First-principles data

Nb<sub>3</sub>Zr<sub>13</sub>N<sub>16</sub> (Pm-3m) / DFT-PBEsol / cell volume per atom: 11.5 Å^3/atom